Calculated properties

crystal; symmetry; case; functional; remark; result; observed
Hf₃CN₂; C2/m; -; r²SCAN; -; "lattice constant a 10.69 Å; lattice constant b 3.223 Å; lattice constant c 9.086 Å; density 13.49 g/cm³; mean distance to the nearest neighbour 2.265 Å"; -
KBiTi2O6; Fm-3m; at 4 GPa; r²SCAN; -; "lattice constant a 7.732 Å; density 6.320 g/cm³; mean distance to the nearest neighbour 2.093 Å; shortest distance from K to its first shell of neighbours 2.734 Å; longest distance from K to its first shell of neighbours 2.734 Å; change in volume -1.952 %"; K0.5Bi0.5TiO3 (alloy, tetragonal, P4mm) at ambient pressure: density 5.77 g/cm³ (ceramic, 298 K, X-ray density, powder XRD Rietveld)
ordered SnS₁.₂₅Se₀.₇₅; Cm; -; LDA; -; volume 23.6 Å³/atom; -
Co₂PtIrSi₄; Pm; -; GGA-PBEsol; -; volume 12.9 Å³/atom; -
Ca2BiTaO6; P21/c; -; GGA-PBEsol; -; "shortest distance from Bi to its first shell of neighbours 2.237 Å; longest distance from Bi to its first shell of neighbours 2.250 Å"; -
Sr₂AlMnO₅F; Pmmm; -; GGA-PBEsol; not the ground state; volume 10.9 Å³/atom; -
PbGe₃; P6₃mc; -; GGA-PBEsol; -; density of states within about 0.2 eV of the Fermi level 0.174 states/eV per atom; -
RuCoNi₂Si₈; R3m; -; GGA-PBEsol; -; "lattice constant a 3.805 Å; lattice constant c 38.08 Å; density 5.237 g/cm³; mean distance to the nearest neighbour 2.313 Å; shortest distance from Ru to its first shell of neighbours 2.374 Å; longest distance from Ru to its first shell of neighbours 2.501 Å"; -